DFT results

Crystal & Case & Method & Remark & Reaction energy (each species adsorbed separately) [eV] \\
\hline
reaction AlH(hfac)* → AlH* + hfac* on Al/Cu-terminated η2-CuAl(001) (axes b < c < a) & hfac: hexafluoroacetylacetonate & RPBE//rev-vdW-DF2 & this method puts whole depositions too far uphill & 0.57 \\
F-transfer step from adsorbed BF$_2$ to the Ir(100) surface, BF$_2$* → BF* + F* & - & r2SCAN+rVV10//rev-vdW-DF2 & not checked against measurements & 0.06 \\